Calculated properties

CeIrAlH2 [P63/mmc] | r2SCAN meta-GGA | average Bader volume of Ce: 19.5 Å³ | average Bader volume of Ir: 29.6 Å³ | average Bader volume of Al: 9.3 Å³ | average Bader volume of H: 5.7 Å³
Ba3Y2O5Cl2 [I4/mmm] | r2SCAN meta-GGA | average Bader volume of Ba: 25.3 Å³ | average Bader volume of Y: 12.4 Å³ | average Bader volume of O: 16.1 Å³ | average Bader volume of Cl: 31.2 Å³
Fe1 Hf1 O6 Sr2 [Fm-3m, cubic] | r²SCAN+U | average Bader volume of Sr: 16.1 Å³ | average Bader volume of Fe: 6.7 Å³ | average Bader volume of Hf: 9.5 Å³ | average Bader volume of O: 13.0 Å³
K2Dy2NpSe6 [C2/m] | r²SCAN+rVV10 | average Bader volume of K: 22.1 Å³ | average Bader volume of Dy: 16.5 Å³ | average Bader volume of Np: 20.2 Å³ | average Bader volume of Se: 39.1 Å³